Calculated properties

crystal & symmetry & case & functional & result \\
\hline
SnGeO4 & P-421m & (100) surface, 6.9 Å film & HSE06@PBE & calculated band gap 3.4 eV \\
ZrTe$_{2}$ & #164 & two-dimensional structure, 2 ML & PBE+D3(BJ) & mean distance to the nearest neighbour 2.892 Å; height between the outermost atoms 10.26 Å; mean spacing of the layers 6.596 Å \\